formula; space group; system; functional; result
Mo6C5; #12; (110) surface, thickness t = 13.3 Å; GGA-PBE; electron work function 3.9 eV
Zr2GeSi3N8; C2/m; -; GGA-PBE; average electron effective mass 0.37 m_e
TiSSe; #156; nanosheet, number of layers: 2; PBE+D3(BJ); cleaving energy 0.6 J/m^2
Ge5Si; R3; neutral Si-on-Ge antisite (site 5 of 6), 24-atom cell; GGA-PBE; "avg. 1NN radial relaxation around the defect (+ outward, − inward) -0.045 Å; maximum change in position of a host atom 0.049 Å"